DFT-HSE06 predicts that a Si–H defect pair (Si_Al–H_i) in α-Al2O3 [R-3c, rhombohedral] (charge +1, spin 1/2, about C1 symmetry, nucleus: O with 4 Al at 1.86 to 1.99 Å and 1 H at 2.02 Å, 2.02 Å from the atom with the most spin) (remark: this charge is never the stable one) has a spin-up minus spin-down p occupation in the atom's PAW sphere of 0.047 electrons. DFT-HSE06 predicts that a Fe-for-Hf substitution in m-HfO2 (charge -1, spin 5/2, about C1 symmetry, nucleus: O with 1 Fe at 1.96 Å and 2 Hf at 2.02 to 2.11 Å, 1.96 Å from the atom with the most spin) has a spin-up minus spin-down p occupation in the atom's PAW sphere of 0.114 electrons. DFT-HSE06 predicts that interstitial Ta in β-Si3N4 [P63/m] (charge +3, spin 1, about S6 symmetry, nucleus: N with 3 Si at 1.72 to 1.75 Å, 3.25 Å from the atom with the most spin, mean of 6 alike) has a spin-up minus spin-down p occupation in the atom's PAW sphere of 0.007 electrons. DFT-HSE06 predicts that a N–N defect pair (N_O–N_O) in alpha-quartz SiO2 [P3_221, trigonal] (charge -1, spin 1/2, about C1 symmetry, nucleus: N with 2 Si at 1.67 Å, part of the defect and with the most spin) (remark: HSE06, which gave the structure, may spread the hole too far) has a spin-up minus spin-down p occupation in the atom's PAW sphere of 0.388 electrons.